## amorphous HfO2 with 6.7 OH per nm², surface O atom (bonded to 2 H and Hf; donating an H bond to Cl, donating an H bond to O; 1.2 Å below the adsorbate-free surface's top heavy atom) beside intact adsorbed BCl3, coverage 0.84 per nm²
HSE06 ΔSCF on r2SCAN+rVV10 geometries results
remark: its lab check passed, but had no case like this; one small patch, and a learned potential made the glass; a bond of the surface opens
O 1s XPS peak position on a binding-energy scale zeroed at the adsorbate-free surface's vacuum level and calibrated with one measured line: 537.61 eV
EB(O 1s) − EB(substrate O 1s): 3.26 eV

## α-cristobalite SiO2(101) surface with 4.9 single silanol groups per nm², surface O atom (bonded to Si; accepting an H bond from N, accepting an H bond from O; 0.4 Å below the adsorbate-free surface's top heavy atom) beside reacted Sn(iPr)(NMe2)3 (turned into C9H27N3Sn (with H2 from the slab, on O)), coverage 0.61 × 10¹⁴ cm⁻²
PBEsol ΔSCF on r2SCAN+rVV10 geometries results
remark: its lab check passed, but had no case like this; other products may be lower
O 1s XPS peak position on a binding-energy scale zeroed at the adsorbate-free surface's vacuum level and calibrated with one measured line: 535.37 eV
EB(O 1s) − EB(substrate O 1s): -2.57 eV

## α-Al2O3 (0001) (hydroxylated, bridging OH: 15.3 nm⁻²), O atom (in C5HF6O2, which has no bond to the surface; bonded to C; accepting an H bond from O; one of 2 alike) of reacted hexafluoroacetylacetone (enol) (split into C5HF6O2 (with no bond to the surface) and H (on O)), coverage 0.73 × 10¹⁴ cm⁻²
PBEsol ΔSCF on r2SCAN+rVV10 geometries results
remark: its lab check passed, but had no case like this; other products may be lower
O 1s XPS peak position on a binding-energy scale zeroed at the adsorbate-free surface's vacuum level and calibrated with one measured line: 535.88 eV
EB(O 1s) − EB(substrate O 1s): 1.54 eV

## hydroxyl-covered monoclinic ZrO2(-111) with a bridging OH density of 4.5 × 10¹⁴ cm⁻², surface O atom (bonded to H and Zr; accepting an H bond from O; 0.3 Å above the adsorbate-free surface's top heavy atom) beside intact adsorbed SiMe2(NMe2)2, coverage 0.75 × 10¹⁴ cm⁻²
HSE06 ΔSCF on r2SCAN+rVV10 geometries results
remark: its lab check passed, but had no case like this; a bond of the surface opens
O 1s XPS peak position on a binding-energy scale zeroed at the adsorbate-free surface's vacuum level and calibrated with one measured line: 535.32 eV
EB(O 1s) − EB(substrate O 1s): 0.69 eV

## non-crystalline InGaZnO4 carrying 6.9 OH per nm² of surface, surface O atom (bonded to H and Ga, and to Si of the adsorbate; donating an H bond to O; 0.3 Å above the adsorbate-free surface's top heavy atom) beside intact adsorbed SiMe3Cl, coverage 0.86 × 10¹⁴ cm⁻²
HSE06 ΔSCF on r2SCAN+rVV10 geometries results
remark: its lab check passed, but had no case like this; one small patch, and a learned potential made the glass; the surface is metastable, as it has a lower form; partly dissociated, with a bond stretched by over 18%; at best metastable, as a reacted form is lower
O 1s XPS peak position on a binding-energy scale zeroed at the adsorbate-free surface's vacuum level and calibrated with one measured line: 537.48 eV
EB(O 1s) − EB(substrate O 1s): 2.94 eV

## Si(100)-2×1 surface saturated with H–Si–Si–OH dimers, all oriented the same way within a row, surface O atom (bonded to H and Si, and to Hf of the adsorbate; 0.1 Å below the adsorbate-free surface's top heavy atom) beside intact adsorbed Hf(OMe)4, coverage 0.85 × 10¹⁴ cm⁻²
HSE06 ΔSCF on r2SCAN+rVV10 geometries results
remark: its lab check passed, but had no case like this
O 1s XPS peak position on a binding-energy scale zeroed at the adsorbate-free surface's vacuum level and calibrated with one measured line: 537.41 eV

## (2×2)-O_hcp/Ru(0001) at θ_O = 0.25, surface O atom (bonded to Ru, and to Ti of the adsorbate; 0.9 Å above the adsorbate-free surface's top heavy atom) beside reacted TiI4 (split into ITi (on O and Ru) and 3 × I (on Ru)), coverage 0.99 × 10¹⁴ cm⁻²
r2SCAN ΔSCF on r2SCAN+rVV10 geometries results
remark: its lab check passed, but had no case like this; other products may be lower
O 1s BE (vs. EF, one-point calibration to experiment): 529.29 eV

## adsorbate-free Cu (111) facet, O atom (in NO; bonded to N) of reacted FNO (split into F (on Cu) and NO (on Cu)), coverage 1.14 × 10¹⁴ cm⁻²
RPBE ΔSCF on r2SCAN+rVV10 geometries results
remark: its lab check passed, but had no case like this; other products may be lower
O 1s BE (vs. EF, one-point calibration to experiment): 530.64 eV